DFT results

Ga3PtSc2 (P3m1) by DFT-r2SCAN → Vzz(Pt) 10.9 ×10²¹ V/m², electric field gradient asymmetry η at the platinum nucleus 0.00
ZnBa2Ge2OS6 (P-421m), hole carriers by HSE06 + SOC → maximum power factor divided by relaxation time at 900 K 18 ×10¹⁰ W/(m K² s)
rubidium metavanadate (RbVO3) (Pbcm), 300 K by DFT-r2SCAN → four-phonon percentage of the total scattering rate of heat-carrying phonons 15, percentage contribution of tunneling to thermal conductivity 16
V2CrPd9 (P4/mmm) by r2SCAN + SOC → vanadium orbital moment m_orb for S ∥ c 0.003 μ_B, chromium orbital moment m_orb for S ∥ c 0.002 μ_B, mL(V) with spins along the a direction 0.007 μ_B, mL(Cr) with spins along the a direction 0.005 μ_B
AuPd5La8 (I-4), 197Au Mössbauer parameters by DFT-r2SCAN → quadrupole splitting ΔEQ of Au -2.31 mm/s, Vzz(Au) -21.8 ×10²¹ V/m², electric field gradient asymmetry η at the gold nucleus 0.00
PtCoTi (Cmcm) by DFT-r2SCAN → Vzz(Pt) -13.8 ×10²¹ V/m², electric field gradient asymmetry η at the platinum nucleus 0.83
glassy silicon-nitrogen (42.9 at.% Si and 57.1 at.% N), Ni_Si, site-averaged by DFT-HSE06 (remark: this method missed its lab check in oxides; a learned potential made the glass; only 2 of 6 sites gave a value) → vertical defect level above Ev, charge state 0 to -1 2.54 eV, energy separation from the vertical 0 → -1 level up to the conduction band edge 1.73 eV
zinc-blende gallium antimonide, Ni_i by DFT-HSE06 (remark: further charges may be stable) → trap level Et − Ev (1+/0) 0.30 eV, trap depth Ec − Et (1+/0) 0.58 eV
FePd2Se6 (C2/m) by r2SCAN+rVV10 → average Bader volume of Fe 10.3 Å³, average Bader volume of Pd 15.3 Å³, average Bader volume of Se 25.2 Å³
Ga2AuTe4 (P-42m), 197Au Mössbauer parameters by r2SCAN+rVV10 → quadrupole splitting ΔEQ of Au -0.86 mm/s, Vzz(Au) -8.13 ×10²¹ V/m², electric field gradient asymmetry η at the gold nucleus 0.00
(NH4)2C6O8N6 (C2/m) by r2SCAN+rVV10 shifted to the HSE06 gap → direct optical absorption coefficient α at λ = 589 nm 9.8 per μm
CoNiKF6 (C2) by DFT-HSE06 → calculated direct gap Eg^dir 3.11 eV